[MACE-MPA-0+D3(BJ) (machine-learned potential)] BiSbTe2 (P3m1), Mo substituting for Sb (site 3 of 3), 1 in 9: substitution energy = 1.71 eV